Formula  Symmetry  Case  Method  Remark  Result
CuAl  C2/m  interstitial Al, cell with β = 125°  r2SCAN + transition-state theory with r2SCAN vibrations  this method missed its lab check on diffusion in compounds; its lowest form is Al on Cu's site plus Cu interstitial  log₁₀ of the defect's own diffusivity parallel to b (cm²/s, not multiplied by defect concentration) at 300 °C -10.3
Al3Sc  Pm-3m  Sc vacancy  r2SCAN + transition-state theory with r2SCAN vibrations  this method missed its lab check on diffusion in compounds; a lower path may exist  lg D of the migrating defect, D in cm² s⁻¹, 300 °C -32.9
Ti adatom on the mixed Si/Ti-terminated TiSi(001) surface (FeB structure)  -  bulk-terminated, minimum-surface-energy termination  r2SCAN + transition-state theory with r2SCAN vibrations  this method missed its lab check on pure metals' adatoms; its lowest form is Ti on Si's site plus Si adatom; may include the magnetism of the slab's underside; uses lower magnetic states in which it wasn't relaxed; this ideal face wouldn't be stable in equilibrium  lg D_defect (D in cm²/s, 300 °C, along [010]) -6.9; log10(δD_s / cm³ s⁻¹) at 100 °C along [010], stoichiometric crystal -36.6; log10(δD_s / cm³ s⁻¹) at 300 °C along [010], stoichiometric crystal -27.4; log10(δD_s / cm³ s⁻¹) at 400 °C along [010], stoichiometric crystal -24.9
Mo3Si (molybdenum silicide)  Pm-3n  Si_Mo-V_Mo pair  RPBE + transition-state theory with r2SCAN vibrations  the same calculation in r2SCAN missed its lab check on diffusion in compounds  lg D of the migrating defect, D in cm² s⁻¹, 300 °C -16.1